Ti4Sn2CP (space group P-3m1) (1 + 1 superlattice) was studied in DFT-r2SCAN, where its mean density of states in a window of roughly ±0.4 eV centred on E_F equals 0.567 states/eV per atom.
HfScRu (space group Pmma) (2 + 2 superlattice) was studied in DFT-r2SCAN, where its mean density of states in a window of roughly ±0.4 eV centred on E_F equals 0.736 states/eV per atom.
Within DFT-r2SCAN, CaNiSnGe2 (space group I4mm) is found to have a mean density of states in a window of roughly ±0.4 eV centred on E_F of 0.333 states/eV per atom.
ordered Hf0.5Zr0.5TiIr (space group Imm2) (1:1 superlattice) was studied in DFT-r2SCAN, where its mean density of states in a window of roughly ±0.4 eV centred on E_F equals 0.685 states/eV per atom.
Fe2PtPdGe2 (space group P4mm) was studied in DFT-PBEsol, where its mean density of states in a window of roughly ±0.4 eV centred on E_F equals 0.736 states/eV per atom, its spin polarisation of the electronic states near the Fermi level equals -69.05 %, its largest on-site spin moment equals 1.947 μB, its magnetocrystalline anisotropy energy (MAE, easy axis positive) equals 0.200 meV atom⁻¹, its magnetocrystalline anisotropy energy density (positive for an easy axis) equals 2.345 MJ/m³ and its orbital contribution to the magnetic moment of the most magnetic element equals 0.044 μB.
Within TPSS, PdAu (space group Pm-3m) (1:1 superlattice) (remark: doubtful: the average over energy may be far from the value at the Fermi level itself, and can even change the other way) is found to have a mean density of states in a window of roughly ±0.4 eV centred on E_F of 0.833 states/eV per atom.
GdGa2 (space group P6/mmm) was studied in DFT-r2SCAN, where its mean density of states in a window of roughly ±0.4 eV centred on E_F equals 0.369 states/eV per atom, its spin polarisation of the electronic states near the Fermi level equals -7.88 % and its largest on-site spin moment equals 6.873 μB.
TlSnBi (space group P3m1) was studied in optB86b-vdW, where its mean density of states in a window of roughly ±0.4 eV centred on E_F equals 0.499 states/eV per atom.
Within DFT-HSE06, PdPtNi2Ge2 (space group P4mm) (1 + 1 superlattice) is found to have a mean density of states in a window of roughly ±0.4 eV centred on E_F of 0.140 states/eV per atom.
Within DFT (LDA), TiNbIr2SiGe (space group P-6m2) (2 + 2 superlattice) (remark: doubtful: the cell's symmetry or starting geometry may have kept it from a lower structure) is found to have a mean density of states in a window of roughly ±0.4 eV centred on E_F of 0.522 states/eV per atom.
Within DFT-PBEsol, Pt3PdCoNiSi6 (space group Pm) is found to have a mean density of states in a window of roughly ±0.4 eV centred on E_F of 0.169 states/eV per atom.
MnAsTe2 (space group R-3m) (4:4 superlattice) was studied in DFT-r2SCAN, where its mean density of states in a window of roughly ±0.4 eV centred on E_F equals 0.377 states/eV per atom, its spin polarisation of the electronic states near the Fermi level equals 19.85 % and its largest on-site spin moment equals 4.327 μB.
Within DFT-PBEsol, Co2HfSiGe (space group I4mm) (1:1 superlattice) is found to have a mean density of states in a window of roughly ±0.4 eV centred on E_F of 0.608 states/eV per atom.
NbGeO4 (space group Cmmm) (1:1 superlattice) was studied in vdW-DF3-opt1, where its mean density of states in a window of roughly ±0.4 eV centred on E_F equals 0.212 states/eV per atom.
Within vdW-DF3-opt2, TaNiPt (space group Amm2) (1:1 superlattice) is found to have a mean density of states in a window of roughly ±0.4 eV centred on E_F of 0.490 states/eV per atom.
Within DFT-PBEsol, Li4ReWS6 (space group R-3) (1 + 1 superlattice) is found to have a mean density of states in a window of roughly ±0.4 eV centred on E_F of 0.480 states/eV per atom.